Calculated properties

Compound	Space group	Theory	Average distance from the Lu site to its 7 nearest neighbors [Å]
lutetium tantalate	P21/c, #14	DFT (PBE)	2.347